Computed values

FrCs<sub>3</sub>H<sub>4</sub>O<sub>4</sub> (Cm) / r2SCAN / energy measured from that of the P1 ordering with an unlike-pair fraction of 50% -0.163 meV atom⁻¹
InGa<sub>3</sub>Al<sub>2</sub>As<sub>2</sub>Sb<sub>4</sub> (P1), P1 ordering, 43% unlike pairs / PET-MAD-S 1.6 (machine-learned potential) / energy measured from that of the P1 ordering with an unlike-pair fraction of 50% 6.746 meV atom⁻¹
ZnIn3AsTe4 (P1), P1 order with 39% unlike pairs / PET-OMat-S (machine-learned potential) / energy measured from that of the P1 ordering with an unlike-pair fraction of 50% 7.269 meV atom⁻¹
BaAu<sub>2</sub>SiS<sub>3</sub>Se (C2), C2 ordering, 40% unlike pairs / LDA (remark: doubtful: it includes the strain energy of another functional's geometry) / energy measured from that of the P1 ordering with an unlike-pair fraction of 50% -2.042 meV atom⁻¹
ordered NiBr<sub>0.5</sub>Cl<sub>1.5</sub> (P1), P1 ordering, 36% unlike pairs / SevenNet-0 (machine-learned potential) (remark: doubtful: it includes the strain energy of another functional's geometry) / energy measured from that of the P1 ordering with an unlike-pair fraction of 50% 0.789 meV atom⁻¹
Fe<sub>4</sub>As<sub>3</sub>PSe<sub>4</sub> (P-1), P-1 ordering, 40% unlike pairs / r2SCAN / energy measured from that of the P1 ordering with an unlike-pair fraction of 50% -0.858 meV atom⁻¹